Computed values

Within r2SCAN meta-GGA, GeSi7C2 (No. 1) is found to have an electronic DOS in a window of about ±0.4 eV centered on the Fermi energy of 0.043 states/eV per atom.